Calculated properties

| Crystal | Symmetry | Case | Theory | Spin density integrated over the atom's Voronoi cell [electrons] |
|---|---|---|---|---|
| diamond cubic Si | Fd-3m | Sb on Si's site next to interstitial C, charge 0, spin 1/2, about Cs symmetry, nucleus: C with 3 Si at 1.77 to 1.80 Å, part of the defect, 1.77 Å from the atom with the most spin | DD-PBE0 on HSE06 geometries | 0.011 |